DFT results

(101) Hg2Ag3Sc surface (P2_1/m, no. 11); DFT-r2SCAN; work function: 4.30 eV
Sc3N2H3 (R-3m), (0001) surface; DFT-r2SCAN; work function: 4.04 eV
(201) Cu2Mg3 surface (P4/mbm, no. 127); DFT-r2SCAN; work function: 3.87 eV
(105) Y2SbO2 surface (I4/mmm, no. 139); DFT-r2SCAN; work function: 3.95 eV
(100) ordered Ta1.5Nb0.5WRe2 surface (I4/mmm, no. 139); DFT-r2SCAN; work function: 4.78 eV
(210) AlFe surface (P2_1/m, no. 11); DFT-r2SCAN; work function: 4.56 eV
(20-21) GdO surface (P6_3/mmc, no. 194); r2SCAN+rVV10; work function: 3.26 eV
(20-21) Pt8Rh3Ge surface (P-3m1, no. 164); DFT-r2SCAN; work function: 5.45 eV